Simulation summary

1. surface reaction Co(CO)2_ads → Co(CO)_ads + CO_ads at the Co/Si-terminated (100) surface of CoSi: RPBE//rev-vdW-DF2 (remark: this method puts whole depositions too far uphill) surface reaction energy ΔE, each adsorbate in its own cell 0.04 eV
2. clean α-Al2O3(0001) surface, Cl atom (bonded to Ti, and to Al of the surface; Cl-Ti 2.66 Å, Cl-surface Al 2.21 Å; one of 2 alike) of intact adsorbed TiCl4, 0.73 nm⁻² coverage: PBEsol ΔSCF on r2SCAN+rVV10 geometries (remark: not checked against measurements; partly dissociated, with a bond stretched by over 18%) Cl 2p3/2 CLS vs. Ti-bonded Cl in gas-phase TiCl4 -1.83 eV
3. amorphous SiO2 with 4.1 OH per nm², reaction O-H* + O-AlEt2* → (O)2AlEt* + C2H6 (later ligand exchange; following O-H* + AlEt3 → O-AlEt2* + C2H6; the grafted Al is bonded to one O and one OH of the surface), 1.45 nm² cell: transition-state theory on rev-vdW-DF2//r2SCAN+rVV10 (remark: r2SCAN+rVV10 missed its lab check on barriers; a higher saddle may lie on the way; one patch of a glass that a learned potential made) log10(k/s⁻¹) at 100 °C 6.3, log10(k/s⁻¹) at 200 °C 7.5, log10(k/s⁻¹) at 300 °C 8.3, log10(k/s⁻¹) at 400 °C 8.9
4. the reaction BBB* → B2* + B* on Si-terminated IrSi(011) (axes b < a < c): rev-vdW-DF2 (remark: this method missed its lab check; the saddle has no imaginary mode on a rigid slab) forward activation barrier from the adsorbed reactant 0.68 eV